Computed values

When ordered AuBr0.5I0.5 (P-421m, #113) (1 GPa) is calculated with DFT (LDA), the volume is 26.5 Å^3/atom.
We ran hybrid DFT (HSE06) on Ra2ScBiO6 (Fm-3m, #225) and found that its calculated bandgap is 3.21 eV.
When WCoCuAl (P4mm, #99) is calculated with PBEsol+DMFT, the highest long-lived on-site d-electron moment in the paramagnetic (PM) phase is 0.213 μB and the largest instantaneous d-electron local moment is 1.373 μB.
When Cu2InAlS4 (I-42m, #121) (ε_[001] = -1.5%, uniaxial) is calculated with hybrid DFT (HSE06), the volume is 19.9 Å^3/atom.